| crystal | symmetry | case | method | remark | result |
|---|---|---|---|---|---|
| initially unpassivated 4H-SiC(11-20) with 14.9 nm⁻² adsorbed F | - | surface area of 1.07 nm² per cell | r2SCAN+rVV10 | a rebuilt layer, which a real surface needn't reach; this method missed its lab check on level shifts | surface-modification-induced change in vacuum level relative to the electrostatic potential at the slab center 1.98 eV |
| copper | Fm-3m | ordered alloy with Ni substituting for 1 of 16 Cu atoms, Cu₁₅Ni, no net charge, symmetry Im-3m, stretched along [110], other stresses zero | r2SCAN meta-GGA | - | transverse strain ε_[001] under an applied tensile strain of 1% -0.8 %; transverse strain ε_[001] under an applied tensile strain of 2.5% -2.1 %; transverse strain ε_[001] under an applied tensile strain of 5% -4.3 %; transverse strain ε_[001] under an applied tensile strain of 6.2% -5.6 %; transverse strain ε_[001] under an applied tensile strain of 7.5% -6.9 %; transverse strain ε_[001] under an applied tensile strain of 8.8% -8.3 % |
| (111)-oriented CdF₂ surface | - | top Cd atom (originally bonded to 7 F) carrying 1 C2H5 (the surface has 1 F fewer), surface area of 1.50 nm² per cell | r2SCAN+rVV10 | a state may be metastable | Bader charge of the Cd atom 1.22 e; summed ligand Bader charge -0.36 e; displacement of the Cd atom away from the surface 0.18 Å; shortest Cd-surface bond distance, d_min 2.28 Å; number of bonds anchoring the cadmium atom to the surface that remain 6 |
| Zr(NMe2)4 adsorbed on hydroxylated monoclinic HfO2(001), with 7.6 bridging OH per nm² | - | molecular adsorption, coverage 0.95 nm⁻² | r2SCAN+rVV10 | at best metastable, as a reacted form is lower in r2SCAN+rVV10 | shortest adsorbate–surface N–Hf distance 2.36 Å; shortest adsorbate–surface Zr–O distance 2.19 Å; largest-magnitude change in Zr-N bond length on adsorption (signed) 0.320 Å; largest-magnitude change in C-N bond length on adsorption (signed) 0.029 Å; largest-magnitude change in C-H bond length on adsorption (signed) -0.011 Å |
| amorphous In-Ga-O with In:Ga = 1:5 | - | Ga atom (bonded to 4 O; 3.97 Å from the defect) at an O vacancy (charge +2; the missing O was bonded to 1 In and 2 Ga; nearest metals Ga at 2.5 Å, In at 2.7 Å, In at 3.4 Å, Ga at 3.6 Å and Ga at 3.7 Å) | r2SCAN meta-GGA | such values missed their lab check; a learned potential made the glass; includes a lasting rearrangement of the glass | ⁷¹Ga quadrupole coupling C_Q (eQV_zz/h) 8.4 MHz; electric field gradient asymmetry parameter 0.41 |
| TaN(001)/m-HfO₂(001)/TaN(001) stack | - | Hf atom (bonded to 4 O at 1.97 to 2.20 Å and 1 C at 2.19 Å; bonded to the added C; 2.9 Å into the monoclinic HfO2(001) from the electrode's outer plane) at C on O's site (2.2 Å into the monoclinic HfO2(001) from the electrode's outer plane) in a stack | PBEsol ΔSCF on r2SCAN geometries | atoms' shifts narrowly missed their lab check; one small model of the interface; the stack has a lower, rebuilt form; a final state screened by an electron from the metal, up to 1 eV under the poorly screened one; the oxide's binding energies are probably too high | Hf 4f binding energy relative to gas-phase HfF₄ (solid referenced to the Fermi level, gas to the vacuum level) -9.22 eV |
| monoclinic zirconia | P2₁/c | scandium-for-zirconium substitution neighboring a titanium-for-zirconium substitution, charge 0, spin 1/2, about C1 symmetry, nucleus: O with 2 Zr at 2.05 to 2.07 Å and 1 Sc at 2.12 Å, 2.69 Å from the atom with the most spin | HSE06 hybrid DFT | a lower, rearranged state exists | l = 1 component of the spin population in the atom's PAW sphere 0.046 electrons |
| Ir(acac)(CO)₂* → Ir(acac)(CO)* + CO* on Ir(211)/NH (7.7 NH per nm²) | - | 1.82 nm² cell, acac: acetylacetonate | harmonic transition-state theory on r2SCAN+rVV10//rev-vdW-DF2 | the same calculation in rev-vdW-DF2 missed its lab check on clean surfaces' barriers; it may split as it lands; the barrier may be far too high, as the path may not begin at the reactant's lowest pose; the surface itself rearranges; the layer rearranges into a higher form than its reference, and a lower one may exist; may be too fast, as any rise to the separated fragments isn't counted | log₁₀ of the forward rate constant kf (s⁻¹) at 200 °C 4.7; log₁₀ of the forward rate constant kf (s⁻¹) at 300 °C 6.1; log₁₀ of the forward rate constant kf (s⁻¹) at 400 °C 7.1 |